Calculated properties

Formula  Case  Theory  Remark  Average clamped static dielectric constant  Clamped out-of-plane static dielectric constant, with the fourfold axis tilted about 55° from the normal  Lowest principal low-frequency permittivity at constant strain, electronic plus ionic  Median principal value of the static relative permittivity tensor, constant strain  Largest principal static dielectric constant at fixed strain
t-phase ZrO2 (P42/nmc) with 3.12% Mg (cation-site basis) and 1.56% compensating O vacancies (O-site basis)  in-plane lattice fixed to the polar phase's (111) plane at +1% biaxial strain, most stable orientation of this phase, one Zr31MgO63 special quasirandom structure  DFT-LDA  the same calculation in r2SCAN+rVV10 missed its lab check  42.3  33.0  20.4  43.4  63.1